Computed values

formula & system & functional & remark & result \\
\hline
the aqueous cleavage of the Si-Ge bond of SiF3-GeH3 (a cluster model of SiGe) by HF & 3 further explicit waters, etchant at 1 mol/L, associative path & ωB97M-V/SMD//B3LYP-D4 & this method missed its lab check & Gibbs energy change ΔG for forming the prereaction complex from the separated reactants at 25 °C 31.9 kJ/mol; Gibbs activation energy ΔG‡ of TS1 measured from the separate reactants (2 H transfers with formation of the Si-F bond, 25 °C) 36.5 kJ/mol; relative Gibbs energy of intermediate 1 (adduct, 25 °C, separated reactants = 0) 7.1 kJ/mol; Gibbs energy of the Si–Ge cleavage transition state (TS2) at 25 °C measured from the reactants at infinite separation 87.7 kJ/mol; Gibbs free energy change at 25 °C from the separated reactants to the second intermediate, with the bond broken and a new group bonded to the central atom 70.3 kJ/mol; ΔG‡(TS3) relative to separated reactants (Si–O formation + 2 H transfers, 25 °C) 77.0 kJ/mol \\
aqueous cleavage of the Si-O bond of Si(CH2SiH3)(OH)2-OSiH3 (a cluster model of a low-k film or a silane's monolayer) by acid hydrolysis with H3O⁺ & plus 3 explicit H2O, etchant conc. 1 M, proceeding associatively & LC-ωPBE-D3(BJ)/SMD//B3LYP-D4 & this method missed its lab check; probably too high, as the hydronium must stay beside the bond & Gibbs energy change ΔG for forming the prereaction complex from the separated reactants at 25 °C 35.1 kJ/mol; activation free energy ΔG‡ from the isolated reactants to TS1 at 25 °C (H transfer with formation of the Si-O bond) 99.7 kJ/mol; Gibbs free energy of the intermediate (adduct) relative to the separated reactants at 25 °C 80.8 kJ/mol; free energy of the second transition state (Si–O bond breaking and hydrogen transfer) with respect to the isolated reactants at 25 °C 91.2 kJ/mol; ΔG of the product complex vs. separated reactants (25 °C) 52.8 kJ/mol \\
Si-Ge bond breaking by HF2⁻(aq) in SiGe modeled as a SiH2(OH)-GeH3 cluster & plus 3 explicit H2O, etchant conc. 1 M, proceeding associatively & PBE0-D3(BJ)/SMD//B3LYP-D4 & this method missed its lab check & Gibbs energy change ΔG for forming the prereaction complex from the separated reactants at 25 °C 18.0 kJ/mol; Gibbs activation energy ΔG‡ of TS1 measured from the separate reactants (2 H transfers with formation of the Si-F bond, 25 °C) 51.6 kJ/mol; relative Gibbs energy of intermediate 1 (adduct, 25 °C, separated reactants = 0) 35.7 kJ/mol; Gibbs energy of the Si–Ge cleavage transition state (TS2) at 25 °C measured from the reactants at infinite separation 48.4 kJ/mol; Gibbs free energy change at 25 °C from the separated reactants to the second intermediate, with the bond broken and a new group bonded to the central atom 32.8 kJ/mol; ΔG(TS3, H transfer) vs. separated reactants at 25 °C 42.8 kJ/mol \\
the aqueous cleavage of the Al-O bond of Al(OH)2(H2O)-OSi(OH)3 (a cluster model of a silicate of Al) by F⁻ & 3 further explicit waters, etchant at 1 mol/L, a path on which the metal first binds the new group & DLPNO-CCSD(T)/CBS//B3LYP-D4 plus ωB97M-V/SMD solvation & this method missed its lab check; includes the metal's uptake of water; the metal may hold too few waters; forms with a further bridge, which can be much lower, were left out & Gibbs energy change ΔG for forming the prereaction complex from the separated reactants at 25 °C -7.9 kJ/mol; ΔG‡(TS1) vs. separated reactants (Al–F formation, 25 °C) 26.3 kJ/mol; free-energy difference at 25 °C (first intermediate, with the bond intact and a non-water entering group attached to the metal, minus separated reactants) -53.9 kJ/mol; free energy of the second transition state (2 hydrogen transfers) with respect to the isolated reactants at 25 °C 23.5 kJ/mol; G_rel of intermediate 2 after coordination of a new non-water ligand to the metal and before bond cleavage (25 °C, reference: separated reactants) -3.2 kJ/mol; ΔG of the product complex vs. separated reactants (25 °C) -30.9 kJ/mol \\